PET-MAD (a learned potential) gives the Si jump along the Si(IV)–O–Si(IV) linkage in +8.0%-strained amorphous SiO$_{2}$ (model B, crossing no. 46, Si–O–Si angle of 160°) a hop reaction energy (E$_{FS}$ − E$_{IS}$) of -0.195 eV and a migration barrier of 1.44 eV.
PET-MAD (a learned potential) gives O adsorbed on monolayer Tc on Mo(110) under +6% strain an adsorption energy E$_{ads}$ of O at 1/4 monolayer of -4.47 eV, a differential O chemisorption energy (1/4 → 1/2 ML) of -4.04 eV, an O adsorption energy (θ = 1/2 → 1 ML) of -3.72 eV and a surface-normal vibrational wavenumber of O at 1/4 ML of 332 1/cm.
HSE06 (our DFT code) predicts that O adsorbed on monolayer Ni on Co(0001) has an adsorption energy E$_{ads}$ of O at 1/4 monolayer of -2.18 eV, an O adsorption energy (θ = 1/2 → 1 ML) of 0.983 eV and a work function change at 1/4 ML of 1.53 eV.
r²SCAN gives Ga for Ge in the film (site 11, with 5 Ti, 2 Ge and 1 Si as neighbours) at a contact of amorphous Ti0.50(Si,Ge)0.50 on Si0.5Ge0.5, sample 11 a change in volume relative to the undoped structure of -2.70 Å^3, an energy left over after taking out the dopant atom of -0.00045 eV and an absolute residual volume change after dopant removal of 0.54 Å^3.
PET-MAD (a learned potential, unrelaxed) gives interstitial C in the amorphous film of an a-Ti$_{0.50}$Si$_{0.50}$/Si contact (site 3, 1 Ti and 4 Si neighbors, sample 2) an impurity segregation energy from the bulk of -0.0929 eV.
r²SCAN (our DFT code) gives atomic oxygen on a -4% strained Mo(110) surface an adsorption energy E$_{ads}$ of O at 1/4 monolayer of -4.29 eV and a differential O chemisorption energy (1/4 → 1/2 ML) of -3.93 eV.
r²SCAN gives substitutional Sb on Si site 4 (3 Ti and 3 Si neighbors) in layer 2 of the a-Ti$_{0.50}$Si$_{0.50}$/Si interface (sample 14) a change in volume relative to the undoped structure of 13.5 Å^3, an energy left over after taking out the dopant atom of 0.00015 eV and an absolute residual volume change after dopant removal of 0.36 Å^3.
PET-MAD (a learned potential) predicts that the Cu Σ11(113) GB with O segregated to interstitial site 1 in a 4× supercell has an E$_{seg}$ per defect of -0.695 eV, a grain boundary energy of 0.0804 J/m² and an excess free volume of 0.267 Å.
PET-MAD (a learned potential) gives O adsorbed on monolayer Re on Ir/Pd(111) under -4.9% strain an adsorption energy E$_{ads}$ of O at 1/4 monolayer of -3.74 eV, a differential O chemisorption energy (1/4 → 1/2 ML) of -3.82 eV, an O adsorption energy (θ = 1/2 → 1 ML) of -3.48 eV and a surface-normal vibrational wavenumber of O at 1/4 ML of 555 1/cm.
PET-MAD (a learned potential) gives oxygen on a monolayer of Zn on Os on Re(0001) at +3% strain an adsorption energy E$_{ads}$ of O at 1/4 monolayer of -3.66 eV, a differential O chemisorption energy (1/4 → 1/2 ML) of -3.37 eV, an O adsorption energy (θ = 1/2 → 1 ML) of -1.33 eV and a surface-normal vibrational wavenumber of O at 1/4 ML of 349 1/cm.
PET-MAD (a learned potential) gives a (20-23) grain boundary in Ru with O in hole 1 and O in hole 2 and O in hole 3 and O for its tight atom an E$_{seg}$ per defect of -1.38 eV, a grain boundary energy of -1.42 J/m² and an excess free volume of 1.10 Å.
BEEF-vdW (VASP) gives O adsorbed on monolayer Mo on Re(0001) an adsorption energy E$_{ads}$ of O at 1/4 monolayer of -3.89 eV and a surface-normal vibrational wavenumber of O at 1/4 ML of 490 1/cm.